At the PW91 level, Si4C3Ge in P6_3mc (-4.5% uniaxial strain parallel to [0001]) shows an E_strained − E_unstrained of 33.26 meV/atom and an applied uniaxial stress (σ > 0 for tension) of -18.72 GPa.
According to rigid-ion Morse (force field), ordered Ge0.5Si0.5O2 in P321 ((0001) plane strained biaxially by -2.4%) has an E_strained − E_unstrained of 8.316 meV/atom and an average in-plane stress (tensile positive) of -2.549 GPa.
According to SevenNet-l3i5 (machine-learned potential), SbInNi2O6 in R3 ((0001) plane strained biaxially by +1%) has an E_strained − E_unstrained of 2.013 meV/atom and an average in-plane stress (tensile positive) of 2.792 GPa.
At the rigid-ion Morse (force field) level, ordered Mg0.75Zn0.25O in Imm2 (-2% uniaxial strain parallel to [100]) shows an E_strained − E_unstrained of 0.775 meV/atom and an applied uniaxial stress (σ > 0 for tension) of -1.151 GPa.
According to DFT (PBEsol), HfZr2TiO8 in C222 ((001) plane strained biaxially by +2%) has an E_strained − E_unstrained of 5.729 meV/atom and an average in-plane stress (tensile positive) of 3.607 GPa.
At the EAM (force field) level, Fe3Co8Pd in P2/m ((010) plane strained biaxially by -1%) shows an E_strained − E_unstrained of 0.756 meV/atom and an average in-plane stress (tensile positive) of -1.075 GPa.
At the DFT (PBE) level, YAlO3 (yttrium orthoaluminate) in Imma (-0.75% uniaxial strain parallel to [001]) shows an E_strained − E_unstrained of 0.656 meV/atom and an applied uniaxial stress (σ > 0 for tension) of -2.692 GPa.
According to DFT (PBEsol), ScInGa2Al2N6 in Cm (+0.5% biaxial strain in the (100) plane) has an E_strained − E_unstrained of 0.506 meV/atom and an average in-plane stress (tensile positive) of 1.433 GPa.
According to MACE-MPA-0 (machine-learned potential), TaSiC2 in P3m1 ((0001) plane strained biaxially by +1.5%) has an E_strained − E_unstrained of 5.601 meV/atom and an average in-plane stress (tensile positive) of 4.733 GPa.
According to PET-MAD-S 1.6 (machine-learned potential), antifluorite Li2Te in Fm-3m (+2.25% uniaxial strain along [001], other dimensions held) has an E_strained − E_unstrained of 1.720 meV/atom and an applied uniaxial stress (σ > 0 for tension) of 1.044 GPa.
According to rigid-ion Morse (force field), ordered Ge0.75Si0.25O2 in Cmmm ((001) plane strained biaxially by +0.5%) has an E_strained − E_unstrained of 0.678 meV/atom and an average in-plane stress (tensile positive) of 2.352 GPa.
At the DFT (r2SCAN) level, Hf2Ge in I4/mcm (+3% biaxial strain in (100), no Poisson relaxation) (remark: doubtful) shows an E_strained − E_unstrained of 34.71 meV/atom.
According to GFN1-xTB (tight binding), 2H-silicon carbide ((11-20) plane strained biaxially by -2%) has an E_strained − E_unstrained of 13.33 meV/atom and an average in-plane stress (tensile positive) of -9.626 GPa.
At the CHGNet 0.3.0 (machine-learned potential) level, alpha-aluminum phosphate ([0001]–[11-20] shear strain: +2.25%) shows an E_strained − E_unstrained of 0.672 meV/atom and a shear component of the stress tensor of 0.701 GPa.
According to GFN1-xTB (tight binding), Ti6CN5 in P2/m (+2.4% biaxial strain in (001), no Poisson relaxation) has an E_strained − E_unstrained of 19.21 meV/atom and an average in-plane stress (tensile positive) of 11.70 GPa.
At the DFT (LDA) level, 3R-molybdenum diselenide in R3m ((0001) plane strained biaxially by -1%) shows an E_strained − E_unstrained of 3.065 meV/atom and an average in-plane stress (tensile positive) of -2.386 GPa.
At the BKS (force field) level, quartz (silica) in P3_221 ((0001) plane strained biaxially by -2%) shows an E_strained − E_unstrained of 3.069 meV/atom and an average in-plane stress (tensile positive) of -1.997 GPa.
At the MACE-MPA-0 (machine-learned potential) level, Ta2W2CN in P2/m (+0.75% uniaxial strain parallel to [100]) shows an E_strained − E_unstrained of 0.684 meV/atom and an applied uniaxial stress (σ > 0 for tension) of 2.304 GPa.
According to MACE-MPA-0 (machine-learned potential), a sheet of InNbS3 (+1.5% biaxial strain in its plane) has an E_strained − E_unstrained of 2.312 meV/atom and a mean normal membrane stress (tension positive) of 0.998 N/m.
According to DFT (PBEsol), HfMoN2 in P-6m2 ([11-20]–[1-100] shear strain: +4.5%) (remark: doubtful) has an E_strained − E_unstrained of 3.077 meV/atom.
According to DFT (LDA), ε-InSe in P-6m2 (-0.8% biaxial strain in the (0001) plane) has an E_strained − E_unstrained of 0.970 meV/atom and an average in-plane stress (tensile positive) of -0.698 GPa.
According to DFT (PBE), germanium-III (+1.2% uniaxial strain parallel to [110]) has an E_strained − E_unstrained of 0.913 meV/atom and an applied uniaxial stress (σ > 0 for tension) of 1.140 GPa.
At the PET-OMAD-S (machine-learned potential) level, ε-iron (+1.5% uniaxial strain parallel to [11-20]) shows an E_strained − E_unstrained of 2.973 meV/atom and an applied uniaxial stress (σ > 0 for tension) of 6.386 GPa.
At the MACE-MPA-0 (machine-learned potential) level, a sheet of BiTeI (-1% biaxial strain in its plane) shows an E_strained − E_unstrained of 1.120 meV/atom and a mean normal membrane stress (tension positive) of -0.321 N/m.
According to PET-OMat-S (machine-learned potential), ordered Mg0.25Zn0.75O in Cc ((001) plane strained biaxially by -2%) has an E_strained − E_unstrained of 5.596 meV/atom and an average in-plane stress (tensile positive) of -3.526 GPa.
At the PET-OMat-S (machine-learned potential) level, NbSiC2 in P3m1 (-2.4% biaxial strain in the (0001) plane) shows an E_strained − E_unstrained of 15.92 meV/atom and an average in-plane stress (tensile positive) of -8.691 GPa.
According to MACE-MPA-0 (machine-learned potential), Ba-122 (Ba122) (+2.4% biaxial strain in (001), no Poisson relaxation) has an E_strained − E_unstrained of 13.41 meV/atom and an average in-plane stress (tensile positive) of 4.217 GPa.
At the PBE+D3(BJ) level, CaCdBr4 in P2/m (+3% uniaxial strain parallel to [001]) shows an E_strained − E_unstrained of 2.645 meV/atom and an applied uniaxial stress (σ > 0 for tension) of 0.932 GPa.
At the DFT (r2SCAN) level, Na3PaF8 (sodium octafluoroprotactinate(V)) in I4/mmm (+2.4% strain along the [001] axis, no transverse cell relaxation) shows an E_strained − E_unstrained of 2.318 meV/atom and an applied uniaxial stress (σ > 0 for tension) of 2.276 GPa.
At the PET-OMat-S (machine-learned potential) level, Li16Nb2N8O in R-3 ((11-20) plane strained biaxially by -1.5%) shows an E_strained − E_unstrained of 2.385 meV/atom and an average in-plane stress (tensile positive) of -2.701 GPa.
At the PBE+D3(BJ) level, Al4TeSe2S in P3m1 (-0.75% biaxial strain in the (0001) plane) shows an E_strained − E_unstrained of 1.039 meV/atom and an average in-plane stress (tensile positive) of -0.847 GPa.
At the PET-OMat-S (machine-learned potential) level, LiBiTiSnO6 in R3 (+1.5% uniaxial strain parallel to [11-20]) shows an E_strained − E_unstrained of -0.045 meV/atom and an applied uniaxial stress (σ > 0 for tension) of 0.070 GPa.